Within HSE06, a C dangling bond (backed by three C, a C on a Si site of the top layer) with As in place of the C near the interface of SiO2 on the polar faces of 4H-SiC (model 4) (at a depth of 1.1 Å in 4H-SiC, measured from interface 1 between its Si face (0001) and SiO₂) (remark: one site in one model; this method missed its lab check) is found to have an isotropic hyperfine coupling constant A_iso of the 75As nucleus with the most spin density, charge state +1 of 978.6 MHz.